DFT results

ScFe6Ge6 in P6/mmm
functional: r2SCAN meta-GGA
Sc 3d partial density of states at the Fermi level per eV per Sc atom: 0.91
Fe 3d partial density of states at the Fermi level per eV per Fe atom: 0.51
Ge 4s partial density of states at the Fermi level per eV per Ge atom: 0.036
Ge 4p partial density of states at the Fermi level per eV per Ge atom: 0.16